Within HSE06, W substituting for Hf in tetragonal SrHfO3 (I4/mcm) (1 in 6) is found to have a computed largest spacing between adjacent energy levels near the Fermi level of 3.111 eV, a computed E$_{LUMO}$ − E$_{HOMO}$ of 0.602 eV, a net magnetic moment of the simulation cell (spin only) of 2 Bohr magnetons and a largest local spin magnetic moment μ$_{spin}$ of 1.463 Bohr magnetons. When undoped SrHfO3 (cubic perovskite, Pm-3m) is measured, the band gap is 6.1 eV.
An Ir substitutional on Sr (Ir$_\text{Sr}$) (10-fold site) in palmierite-type V$_{2}$Sr$_{3}$O$_{8}$ (substitution level 1/6) was studied in HSE06, where its unit cell dimension a equals 5.664 Å, its lattice parameter c equals 19.38 Å, its doped-site bond distance d$_{avg}$, averaged over the 10 nearest neighbours equals 2.678 Å and its change in cell volume per atom equals -2.211 %.
a rhombohedral Ni$_{3}$Co$_{2}$(0001) slab (R$\bar{3}$m) (10.0 Å thick film) was studied in PBEsol, where its magnetization M equals 1.10 μB per atom.
A neutral Mo vacancy defect (v$_\text{Mo}$) in tetragonal Ga$_{6}$MoHf (P4/mmm) (periodic cell with 32 atoms) was studied in PBEsol (remark: doubtful: the average over energy may be far from the value at the Fermi level itself, and can even change the other way), where its density of states within about 0.4 eV of the Fermi energy equals 0.316 states/eV per atom.
A Si substitutional on B (Si$_\text{B}$) (next to 3 As and 1 P) in trigonal In$_{3}$B$_{3}$P$_{5}$As (P3m1) (substitution level 1/9) was studied in r2SCAN+SOC, where its ΔE$_{sub}$ equals -0.28 eV.
The (100) surface of SrAs (Immm) (6.9 Å film) was studied in r2SCAN, where its electron affinity χ equals 2.89 eV.
A neutral Ca interstitial in CaRuO4 (I41/amd) (48-atom cell) was studied in HSE06, where its computed largest spacing between adjacent energy levels near the Fermi level equals 1.520 eV, its computed E$_{LUMO}$ − E$_{HOMO}$ equals 1.520 eV, its net magnetic moment of the simulation cell (spin only) equals 0.000 Bohr magnetons and its largest local spin magnetic moment μ$_{spin}$ equals 0.920 Bohr magnetons.
A neutral O interstitial (O$_\text{i}$) in monoclinic Sc$_{4}$Y$_{2}$O$_{9}$ (Cm) (30-site supercell, all Δμ = 0 relative to the elemental phases) was studied in LDA (remark: doubtful: it includes the strain energy of another functional's geometry), where its defect formation energy equals 0.33 eV.
triclinic InHgTlBr$_{3}$Cl$_{3}$ (P1) was studied in LDA, where its conduction-band effective mass equals 0.78 m_e.
Within MS-PBEl, Sb substituting for Sn (next to 3 S, 2 Se and 1 Te) in Sn4S3Se2Te3 (Cm) (1 in 8) is found to have a density of states within about 0.4 eV of the Fermi energy of 0.268 states/eV per atom.
Within r2SCAN+D3(BJ), tetragonal Sn$_{5}$As$_{4}$P (I4/mmm) (remark: doubtful) is found to have a density of states within about 0.2 eV of the Fermi energy of 0.393 states/eV per atom.
The (110) surface of Rb2Cd2SSe2 (C2/m) (12.2 Å film) was studied in PBEsol, where its E$_{surf}$ equals 0.31 J/m².
Within r2SCAN, neutral Zn on the Cd site (Zn$_\text{Cd}$) in triclinic Zn$_{3}$CdTe$_{4}$ (P1) (32-site supercell, all Δμ = 0 relative to the elemental phases) is found to have a defect formation energy of -0.05 eV.
Within HSE12s, the (110) surface of MgSc2Ni (P4/mmm) (9.0 Å film) is found to have a computed band gap of 0.00 eV.
Within r2SCAN, the (11-20) surface of Mo2GaC (R3m) (7.5 Å film) is found to have an average nearest-neighbor distance of 2.196 Å, a film thickness (nucleus to nucleus) of 6.352 Å and a shortest interatomic distance d$_{min}$ of 1.982 Å.
A (010)-oriented film of Ta$_{2}$SrO$_{6}$ (≈8-Å-thick layer with the outermost Ta substituted by Sb, indices in the ordered crystal's lattice basis) was studied in LDA, where its computed band gap equals 2.39 eV.
Within BEEF-vdW, an In substitutional on Mg (In$_\text{Mg}$) in tetragonal Ir$_{3}$La$_{2}$MgGe$_{4}$ (P$\bar{4}$m2) (substitution level 1/4) (remark: doubtful: it includes the strain energy of another functional's geometry) is found to have a ΔE$_{sub}$ of 0.58 eV.
Within r2SCAN+D3(BJ), a 2D form of monoclinic ScIBr (P2$_{1}$/m) (thickness of 4 layers) is found to have an average nearest-neighbor distance of 2.783 Å, a z$_{max}$ − z$_{min}$ of the atomic positions of 24.37 Å and a mean interlayer distance of 6.891 Å.
Within HSE06, a neutral Zn vacancy in ZnAl (P4/nmm) (32-atom cell) (remark: doubtful) is found to have a density of states within about 0.4 eV of the Fermi energy of 0.313 states/eV per atom.
Within PBEsol, LaBS3 (P21/m) is found to have an E$_{form}$ of -1.31 eV/atom.
Within HSE12+SOC, a (001)-oriented film of Ir$_{2}$Y$_{5}$ (about 7 Å thick, with cobalt in place of the outermost iridium) is found to have a density of states within about 0.2 eV of the Fermi energy of 0.667 states/eV per atom.
Neutral In on the Ga site (In$_\text{Ga}$) in monoclinic GaIn$_{6}$ (C2/m) (periodic cell with 28 atoms) was studied in HSE06, where its density of states within about 0.4 eV of the Fermi energy equals 0.407 states/eV per atom.
hexagonal BN (P$\bar{6}$m2) was studied in rev-vdW-DF2, where its K$_{0}$ equals 140 GPa. Measurements on BN (zincblende, F-43m) find a bulk modulus of 358 GPa.
Within PBEsol, a thin film exposing the (10-10) face of Sn2MnY6 (thickness: approx. 14 Å, indexing: ordered cell, substitution: Ge for outermost Sn) is found to have a work function of 2.88 eV.
A Co substitutional on Ni (Co$_\text{Ni}$) in rhombohedral NiCdC$_{2}$O$_{6}$ (R$\bar{3}$) (substitution level 1/7) was studied in r2SCAN, where its computed largest spacing between adjacent energy levels near the Fermi level equals 1.873 eV and its computed E$_{LUMO}$ − E$_{HOMO}$ equals 1.873 eV.
Within r2SCAN, monoclinic Nb$_{3}$Sr$_{4}$SbO$_{14}$ (Cm) is found to have a conduction-band effective mass of 1.62 m_e.
Within r2SCAN, a neutral C interstitial (C$_\text{i}$) in hexagonal Zr$_{4}$C$_{3}$Si (P6$_{3}$/mmc) (64-site supercell, all Δμ = 0 relative to the elemental phases) (remark: doubtful) is found to have a defect formation energy of 0.85 eV.
Substitutional zirconium on the scandium site (ZrSc) in Br6 K1 Na2 Sc1 (R3, #146) (substitution level 1/4) was studied in MS0, where its computed largest spacing between adjacent energy levels near the Fermi level equals 3.104 eV and its computed E$_{LUMO}$ − E$_{HOMO}$ equals 0.891 eV.
BaSrGeO4 (P21/m) was studied in r2SCAN, where its unit cell dimension a equals 5.834 Å, its b-axis lattice constant equals 5.938 Å, its lattice parameter c equals 7.263 Å and its conventional unit cell angle β equals 109.0 °.
Within TM, a neutral Pt vacancy defect (v$_\text{Pt}$) (next to 3 Co, 4 Fe, 1 Ni and 4 Pt) in monoclinic Ni$_{4}$Pt$_{3}$Co$_{2}$Fe$_{3}$ (Pm) (24-site supercell, all Δμ = 0 relative to the elemental phases) (remark: doubtful: it includes the strain energy of another functional's geometry) is found to have a defect formation energy of 2.17 eV.
Within LDA, monoclinic CdCu$_{2}$GeSeTe$_{3}$ (Cm) is found to have a density of states within about 0.4 eV of the Fermi energy of 0.141 states/eV per atom.
Within PBEsol, a 2D form of Ga$_{3}$SeS$_{2}$ (remark: doubtful) is found to have an electron affinity χ of 3.72 eV.